We ran HSE06 on an O vacancy near the SiO2/4H-SiC interface on the polar basal-plane faces (depth 2.6 Å in a-SiO2 from interface 1, on Si-face 4H-SiC (0001), site with 2 Si bonds) (remark: one site in one model; shallow levels aren't counted) and found that its favoured charge state with the Fermi energy at the 4H-SiC VBM is 2 e and its defect charge state with the Fermi level at the conduction band edge of 4H-SiC is 0.00 e.